formula & space group & case & functional & result \\
\hline
Li2TaNbO6 & R-3 & +1.12% shear deformation between [11-20] and [1-100] & GGA-PBE & theoretical smallest valence-to-conduction band gap at the same k-point 2.935 eV \\
TaNbO5 & C2/m & -3.6% uniaxial strain along [010], other dimensions held & SevenNet-l3i5+D3(BJ) (machine-learned potential) & elastic strain energy 29.78 meV/atom; applied uniaxial stress (σ > 0 for tension) -16.34 GPa \\